## Rh(hfac)(CO)$_{2}$ + HI → RhH(hfac)I(CO)$_{2}$ (gas phase, oxidative addition), hfac: hexafluoroacetylacetonate
PBE0-D3(BJ)//ωB97X-D3(BJ) results
remark: the same calculation in ωB97M-V missed its lab check on transition metals' reaction enthalpies
reaction enthalpy at 298 K: -16.4 kJ/mol

## clean Rh(111) surface, band of the O-C stretch of CH3 bonded to O (one mode per cell) at the reacting site before the step OMe* + H* → MeOH (earlier: MeOH dissociates at a bond to H), 1.0 nm² cell
rev-vdW-DF2 results
remark: such values missed their lab check in r2SCAN+rVV10
harmonic wavenumber: 979 cm-1

## Pd(111) clean surface, reaction H2O → OH* + H* (dissociative adsorption), 1.05 nm² cell
transition-state theory on rev-vdW-DF2//r2SCAN+rVV10 results
remark: r2SCAN+rVV10 missed its lab check on barriers; its electronic state is in doubt
log10 of the rate of crossing the barrier in s⁻¹ (from the gas at 1 Torr, per free site, 100 °C): -4.9
log10 of the rate of crossing the barrier in s⁻¹ (from the gas at 1 Torr, per free site, 200 °C): -3.3
log10 of the rate of crossing the barrier in s⁻¹ (from the gas at 1 Torr, per free site, 300 °C): -2.2
log10 of the rate of crossing the barrier in s⁻¹ (from the gas at 1 Torr, per free site, 400 °C): -1.4
log10 of the rate constant of crossing the barrier in s⁻¹ (from the adsorbed state, 100 °C): -0.2
log10 of the rate constant of crossing the barrier in s⁻¹ (from the adsorbed state, 200 °C): 2.3

## reaction hfac* → CF2C(O)CHC(CF3)O* + F* on Al/Cu-terminated θ-CuAl2(101), hfac: hexafluoroacetylacetonate
r2SCAN+rVV10//rev-vdW-DF2 results
remark: the same calculation in rev-vdW-DF2 missed its lab check; the surface itself rearranges
activation barrier from the adsorbed reactant: 0.29 eV

## α-cristobalite SiO$_{2}$(101) at a surface fluorine density of 4.9 nm⁻², ligand transfer F* + Htfac → tfac* + HF (tfac = trifluoroacetylacetonate), which hands tfac to a top Si atom (originally bonded to 3 O and 1 F), 1.63 nm² cell
r2SCAN+rVV10 results
remark: the product has a lower form
length of the new O-Si bond in the product: 1.63 Å

## hydroxylated Al$_{2}$O$_{3}$(0001) (α phase) with 5.1 terminal OH and 5.1 bridging OH per square nanometre, reaction O-H* + SiH(NMe2)3 → O-SiH(NMe2)2* + HNMe2 (first ligand exchange), 1.37 nm² cell
ωB97M-V//r2SCAN+rVV10 results
remark: r2SCAN+rVV10 missed its lab check on barriers; a lower path may exist
activation barrier (from the adsorbed state): 1.09 eV
transition-state energy (relative to the separated reactants): 0.02 eV
reverse barrier (from the adsorbed products): 1.61 eV
overall barrier (largest rise from any state to a later one, desorption included): 1.09 eV

## amorphous indium gallium zinc oxide with an atomic ratio of In:Ga:Zn = 3:2:1, 36 In atoms, defect-free, quenched sample 5
r2SCAN results
remark: such values missed their lab check, which had only other elements; a learned potential made the glass
mean size of the quadrupole coupling C_Q of ¹¹⁵In (over all): 220 MHz
mean size of the quadrupole coupling C_Q of ¹¹⁵In (over the 3 bonded to 4 O): 259 MHz
mean size of the quadrupole coupling C_Q of ¹¹⁵In (over the 7 bonded to 5 O): 264 MHz
mean size of the quadrupole coupling C_Q of ¹¹⁵In (over the 26 bonded to 6 O): 204 MHz

## wurtzite ZnO, N replacing O neighboring the Zn vacancy, net spin 1 μB at charge 0 and 2 μB at charge -1, in a metastable form at charge 0
DD-r2SCAN + one-dimensional multiphonon theory with HSE06 coupling results
remark: one charge is never the lowest (negative U); may be a broken-symmetry spin state; the carrier changes its orbital on the way; from an extrapolated curve; near or past the s-wave limit, so it only shows fast capture; such values missed their lab check badly, and real capture can be far faster
direct multiphonon capture cross-section at 300 K (hole capture at charge -1): 1.8e-13 cm²

## zinc-blende InP (space group F-43m), Bi on In's site, in its lowest form at each charge
r2SCAN results
remark: one charge would lose its carrier to a band
transition level above valence band (+2/+1): 0.00 eV
pressure coefficient of the transition level's height above the valence band (+2/+1): 4 meV/GPa
pressure coefficient of the transition level's depth below the conduction band (+2/+1): 81 meV/GPa

## reaction Mo(N(CH3)2)4(g) + 32/13 BH3(g) → Mo(s) + 32/13 BH2N(CH3)2(g) + 8/13 HN(CH3)2(g) + 6/13 N2(g) + 24/13 CH4(g)
r2SCAN+rVV10//rev-vdW-DF2 results
remark: this method missed its lab check, putting depositions too far uphill
electronic reaction energy: -6.83 eV
reaction free energy with each gas at 1 bar (200 °C): -7.85 eV
reaction free energy with each gas at 1 bar (300 °C): -8.10 eV
reaction free energy with each gas at 1 bar (400 °C): -8.34 eV

## HfO2 (space group Pca21), Al on Hf's site next to Al on Hf's site, charge -1, spin 1/2, about C1 symmetry, nucleus: Hf with 7 O at 2.05 to 2.33 Å, 3.48 Å from the atom with the most spin
DD-PBE0 on HSE06 geometries results
remark: this charge is never the stable one; the electron may be partly the host's own; the isotropic part lacks core polarization
isotropic ¹⁷⁷Hf hyperfine coupling a: -5.17 MHz
axial ¹⁷⁷Hf hyperfine coupling b (A∥ = a + 2b): 0.27 MHz

## clean Ru(0001) surface, band of the Co-C stretch of C bonded to Co, O and three Ru (one mode per cell) at the reacting site after the step CoCp(CO)2 → Co(C5H5)(CO)* + CO*, 1.0 nm² cell
rev-vdW-DF2 results
remark: the product may have lower forms
mean length of the stretching bonds: 1.807 Å

## one chlorine atom introduced into the amorphous Ta$_{50}$Si$_{20}$N$_{30}$ structure, in one cell, at the highest saddle of the easiest endless path, with nearby atoms Ta 2.24, Si 2.40, Ta 2.41, N 2.51, Ta 2.54 Å away, without zero-point energy
PBEsol on rescaled r2SCAN geometries results
remark: not checked against measurements; the glass itself settled at a site, which makes this unsure; for H in metallic glasses such barriers are mostly above the measured ones; a learned potential made the glass
activation energy of diffusion: 4.31 eV

## gas-phase protolysis SiH(N(CH3)2)(NH2)2 + NH3 → Si(N(CH3)2)(NH2)3 + H2
ωB97M-V//ωB97X-D3(BJ) results
Eckart tunneling factor at the highest transition state (100 °C): 3.7
Eckart tunneling factor at the highest transition state (200 °C): 2.1
Eckart tunneling factor at the highest transition state (300 °C): 1.6
Eckart tunneling factor at the highest transition state (400 °C): 1.4

## bixbyite In$_{2}$O$_{3}$ (space group #206), Ga replacing In neighboring the In vacancy, on the In site with 6 O neighbours at a mean 2.19 Å and the In site with 6 O neighbours at a mean 2.19 Å, net spin 0 μB at charge -1 and 1 μB at charge -2, in a metastable form at charge -1
DD-r2SCAN results
remark: a lower electronic state was found; one charge is never the lowest (negative U); such values missed their lab check
relaxation energy (charge -1, from the geometry of charge -2): 2.91 eV

## HfZrO4 (space group Pc), Al on Zr's site next to N on O's site, polar orthorhombic phase, Hf and Zr in alternate (001) planes, charge +1, spin 1/2, on the O site with 1 Hf and 2 Zr at a mean 2.11 Å, about C1 symmetry, nucleus: N with 1 O at 1.41 Å, 1 Al at 1.93 Å and 1 Hf at 2.34 Å, part of the defect and with the most spin
HSE06 results
principal ¹⁴N hyperfine value (smallest in size): -7.91 MHz
principal ¹⁴N hyperfine value (middle in size): -9.91 MHz
principal ¹⁴N hyperfine value (largest in size): 118 MHz
core-polarization part of the isotropic ¹⁴N hyperfine coupling: -42.3 MHz